Calculated properties

Calculations on an O atom (bonded to 3 In; 2.76 Å from the defect) at interstitial H (charge -1; as a hydroxyl; nearest metals Ga at 2.5 Å, In at 2.7 Å, In at 2.8 Å, In at 3.0 Å and In at 3.1 Å) in amorphous In-Ga-O with In:Ga = 2:1 with r2SCAN meta-GGA (remark: not checked against measurements; a learned potential made the glass; it may ionize in a larger cell; metals trap two of the electrons, and in HSE06 such forms are almost never as stable as charge +1; includes a lasting rearrangement of the glass; without the cell's charged background, about 0.2 eV higher per unit of positive charge; with the core hole its sign may differ) yield an O 1s XPS binding energy shift (initial-state approximation) referenced to the mean of all O sites in the defect-free film of -0.47 eV and an initial-state contribution to the O 1s binding energy shift, referenced to the same atom with no defect present of -0.35 eV.

Calculations on an O atom (bonded to 2 In and 1 Ga; 3.57 Å from the defect) at an O vacancy (charge +2; the missing O was bonded to 2 In and 1 Ga; nearest metals Ga at 2.1 Å, In at 2.4 Å, In at 2.4 Å, In at 3.5 Å and Ga at 3.7 Å) in amorphous In-Ga-Zn oxide (In:Ga:Zn = 3:2:1) with r2SCAN meta-GGA (remark: not checked against measurements; a learned potential made the glass; without the cell's charged background, about 0.2 eV higher per unit of positive charge; with the core hole its sign may differ) yield an O 1s XPS binding energy shift (initial-state approximation) referenced to the mean of all O sites in the defect-free film of -0.55 eV and an initial-state contribution to the O 1s binding energy shift, referenced to the same atom with no defect present of 0.37 eV.

With r2SCAN meta-GGA, we obtain for an O atom (bonded to 2 In and 2 Ga; 2.79 Å from the defect) at an O vacancy (charge 0; the missing O was bonded to 1 In and 2 Ga; nearest metals In at 1.6 Å, Ga at 1.8 Å, Ga at 2.1 Å, In at 2.9 Å and In at 3.6 Å) in In-Ga-Zn oxide (amorphous, 2:3:1 metal atomic ratio) (remark: not checked against measurements; a learned potential made the glass; with the core hole its sign may differ) an O 1s XPS binding energy shift (initial-state approximation) referenced to the mean of all O sites in the defect-free film of 0.33 eV and an initial-state contribution to the O 1s binding energy shift, referenced to the same atom with no defect present of 0.25 eV.

Calculations on an O atom (bonded to 1 Ga and 3 Zn; 3.82 Å from the defect) at an O vacancy (charge 0; the missing O was bonded to 1 Ga and 2 Zn; nearest metals Ga at 1.5 Å, Zn at 1.6 Å, Zn at 2.5 Å, Ga at 3.2 Å and Ga at 3.5 Å) in amorphous Ga-Zn-O with Ga:Zn = 5:1 with r2SCAN meta-GGA (remark: not checked against measurements; a learned potential made the glass; with the core hole its sign may differ) yield an O 1s XPS binding energy shift (initial-state approximation) referenced to the mean of all O sites in the defect-free film of -0.52 eV and an initial-state contribution to the O 1s binding energy shift, referenced to the same atom with no defect present of 0.03 eV.

With r2SCAN meta-GGA, we obtain for an O atom (bonded to 3 In and 1 Zn; 2.73 Å from the defect) at interstitial H (charge -1; as H on metal; nearest metals In at 1.8 Å, In at 2.3 Å, In at 2.7 Å, In at 3.0 Å and Ga at 3.2 Å) in In-Ga-Zn oxide (amorphous, 3:1:1 metal atomic ratio) (remark: not checked against measurements; a learned potential made the glass; usually not the lowest form at this charge; without the cell's charged background, about 0.2 eV higher per unit of positive charge; with the core hole its sign may differ) an O 1s XPS binding energy shift (initial-state approximation) referenced to the mean of all O sites in the defect-free film of 0.41 eV and an initial-state contribution to the O 1s binding energy shift, referenced to the same atom with no defect present of -0.12 eV.

Calculations on an O atom (bonded to 4 Zn; 3.68 Å from the defect) at an O vacancy holding two H (charge 0; as two H on metals; the missing O was bonded to 1 In and 3 Zn; nearest metals Zn at 1.8 Å, In at 1.9 Å, Zn at 2.0 Å, Zn at 3.2 Å and Zn at 3.2 Å) in amorphous InGaZnO4 of low density (4.75 g/cm³) with r2SCAN meta-GGA (remark: not checked against measurements; a learned potential made the glass; includes a lasting rearrangement of the glass; with the core hole its sign may differ) yield an O 1s XPS binding energy shift (initial-state approximation) referenced to the mean of all O sites in the defect-free film of 0.18 eV and an initial-state contribution to the O 1s binding energy shift, referenced to the same atom with no defect present of 0.16 eV.

Calculations on an O atom (bonded to 1 In, 2 Ga and 1 Zn; 2.96 Å from the defect) at an O vacancy holding one H (charge +1; as H on metal; the missing O was bonded to 1 In and 2 Ga; nearest metals Ga at 1.8 Å, Ga at 1.9 Å, In at 2.4 Å, Ga at 3.2 Å and Ga at 3.5 Å) in amorphous In-Ga-Zn oxide (In:Ga:Zn = 1:4:1) with r2SCAN meta-GGA (remark: not checked against measurements; a learned potential made the glass; without the cell's charged background, about 0.2 eV higher per unit of positive charge; with the core hole its sign may differ) yield an O 1s XPS binding energy shift (initial-state approximation) referenced to the mean of all O sites in the defect-free film of 0.53 eV and an initial-state contribution to the O 1s binding energy shift, referenced to the same atom with no defect present of 0.11 eV.

With r2SCAN meta-GGA, we obtain for an O atom (bonded to 4 In; 3.78 Å from the defect) at an O vacancy (charge 0; the missing O was bonded to 4 In; nearest metals In at 1.9 Å, In at 2.1 Å, In at 2.3 Å, In at 2.8 Å and In at 3.9 Å) in In<sub>2</sub>O<sub>3</sub> in the amorphous phase (remark: not checked against measurements; a learned potential made the glass; the structure isn't a minimum in HSE06; it may ionize in a larger cell; with the core hole its sign may differ) an O 1s XPS binding energy shift (initial-state approximation) referenced to the mean of all O sites in the defect-free film of 0.27 eV and an initial-state contribution to the O 1s binding energy shift, referenced to the same atom with no defect present of -0.22 eV.

Calculations on an O atom (bonded to 4 In; 2.75 Å from the defect) at interstitial H (charge -1; as H on metal; nearest metals In at 1.8 Å, In at 1.9 Å, In at 2.9 Å, In at 3.2 Å and In at 3.3 Å) in amorphous In-Ga oxide (In:Ga = 3:1) with r2SCAN meta-GGA (remark: not checked against measurements; a learned potential made the glass; usually not the lowest form at this charge; without the cell's charged background, about 0.2 eV higher per unit of positive charge; with the core hole its sign may differ) yield an O 1s XPS binding energy shift (initial-state approximation) referenced to the mean of all O sites in the defect-free film of 0.07 eV and an initial-state contribution to the O 1s binding energy shift, referenced to the same atom with no defect present of -0.29 eV.

With r2SCAN meta-GGA, we obtain for an O atom (bonded to 1 Ga and 2 Zn; to 1 In, 1 Ga and 2 Zn without the defect; 2.96 Å from the defect) at interstitial H (charge -1; as a hydroxyl; nearest metals Ga at 2.4 Å, Zn at 2.6 Å, In at 3.0 Å, Ga at 3.1 Å and Ga at 3.5 Å) in amorphous In-Ga-Zn oxide (In:Ga:Zn = 1:2:1) (remark: not checked against measurements; a learned potential made the glass; it may ionize in a larger cell; metals trap two of the electrons, and in HSE06 such forms are almost never as stable as charge +1; without the cell's charged background, about 0.2 eV higher per unit of positive charge; with the core hole its sign may differ) an O 1s XPS binding energy shift (initial-state approximation) referenced to the mean of all O sites in the defect-free film of -0.84 eV and an initial-state contribution to the O 1s binding energy shift, referenced to the same atom with no defect present of -0.94 eV.

Calculations on an O atom (bonded to 1 In and 2 Ga; to 2 In and 2 Ga without the defect; 3.63 Å from the defect) at interstitial H (charge -1; as a hydroxyl; nearest metals Zn at 2.5 Å, In at 2.7 Å, In at 2.8 Å, In at 3.0 Å and Zn at 3.1 Å) in In-Ga-Zn oxide (amorphous, 2:1:2 metal atomic ratio) with r2SCAN meta-GGA (remark: not checked against measurements; a learned potential made the glass; metals trap two of the electrons, and in HSE06 such forms are almost never as stable as charge +1; includes a lasting rearrangement of the glass; without the cell's charged background, about 0.2 eV higher per unit of positive charge; with the core hole its sign may differ) yield an O 1s XPS binding energy shift (initial-state approximation) referenced to the mean of all O sites in the defect-free film of -0.21 eV and an initial-state contribution to the O 1s binding energy shift, referenced to the same atom with no defect present of -0.39 eV.

With r2SCAN meta-GGA, we obtain for an O atom (bonded to 1 Ga and 3 Zn; to 1 Ga and 2 Zn without the defect; 3.58 Å from the defect) at an O vacancy holding one H (charge -1; as H on metal; the missing O was bonded to 2 Ga and 1 Zn; nearest metals Zn at 1.8 Å, Ga at 1.9 Å, Ga at 2.1 Å, Zn at 2.7 Å and Ga at 3.4 Å) in amorphous Ga-Zn-O with Ga:Zn = 1:2 (remark: not checked against measurements; a learned potential made the glass; metals trap two of the electrons, and in HSE06 such forms are almost never as stable as charge +1; without the cell's charged background, about 0.2 eV higher per unit of positive charge; with the core hole its sign may differ) an O 1s XPS binding energy shift (initial-state approximation) referenced to the mean of all O sites in the defect-free film of 0.16 eV and an initial-state contribution to the O 1s binding energy shift, referenced to the same atom with no defect present of 0.19 eV.